Calculated properties

Compound & Space group & System & Theory & Remark & Result \\
\hline
EuPtGe3 & #107 & (100) surface, 4.4 Å slab & HSE06 hybrid DFT & - & density of states within about 0.2 eV of the Fermi level 0.506 states/eV per atom; spin polarisation near the Fermi level -20.99 %; largest spin moment on one atom 6.979 μB \\
Hf2CuGe & P21/m & (010) surface, 7.5 Å film & LDA (VWN) & - & density of states within about 0.2 eV of the Fermi level 0.735 states/eV per atom \\
TaRhP & Pnma & (001) surface, 3.6 Å film & DFT (PBEsol) & - & density of states within about 0.2 eV of the Fermi level 0.802 states/eV per atom \\
NdCoAsO & #129 & (101) surface, 3.5 Å slab & PBEsol+SOC & - & density of states within about 0.2 eV of the Fermi level 1.316 states/eV per atom; largest spin moment on one atom 2.927 μB; largest orbital moment on one atom, in size 1.797 μB \\
TiAgZnIn & #99 & (110) surface, 8.4 Å slab & HSE06 hybrid DFT & - & density of states within about 0.2 eV of the Fermi level 0.450 states/eV per atom \\
Fr3As & P63/mmc & - & HISS & - & density of states within about 0.2 eV of the Fermi level 0.428 states/eV per atom \\
BaAg & - & (010)-oriented film, roughly 10 Å in thickness, outermost Ag sites occupied by Cu & DFT (PBEsol) & - & density of states within about 0.2 eV of the Fermi level 0.722 states/eV per atom \\
ordered NiGe0.25Si0.75 & #31 & (100) surface, 8.3 Å slab & r2SCAN meta-GGA & - & density of states within about 0.2 eV of the Fermi level 0.392 states/eV per atom \\
Cu4Al & #164 & (10-11) surface, 9.0 Å slab & vdW-DF3-opt1 & - & density of states within about 0.2 eV of the Fermi level 0.378 states/eV per atom \\
Ag3In & Pmmn & - & r2SCAN meta-GGA & - & density of states within about 0.2 eV of the Fermi level 0.298 states/eV per atom \\
Cr5Mn & - & (100)-oriented film, approximately 13 Å thick, {100} in cubic notation, with iron replacing the outermost chromium & DFT (PBEsol) & doubtful & density of states within about 0.2 eV of the Fermi level 1.168 states/eV per atom; spin polarisation near the Fermi level -14.06 %; largest spin moment on one atom 2.280 μB \\
Sr2Pd2Bi3 & - & (100)-oriented film, ca. 11 Å thick, in the ordered crystal's own setting, outermost Bi sites occupied by As & HSE06 hybrid DFT & doubtful & density of states within about 0.2 eV of the Fermi level 0.201 states/eV per atom \\
Sc2Pt3Sn & #164 & (10-10) surface, 8.0 Å slab & vdW-DF3-opt2 & - & density of states within about 0.2 eV of the Fermi level 0.574 states/eV per atom \\
YZr2Zn & #99 & (110) surface, 9.3 Å slab & HSE06 hybrid DFT & - & density of states within about 0.2 eV of the Fermi level 0.879 states/eV per atom \\
Hf2NbAl & Cmcm & (010) surface, 14.8 Å film & r2SCAN meta-GGA & - & density of states within about 0.2 eV of the Fermi level 1.037 states/eV per atom \\
La8Zn & I4/mmm & (110) surface, 22.6 Å film & EV93 & - & density of states within about 0.2 eV of the Fermi level 1.427 states/eV per atom \\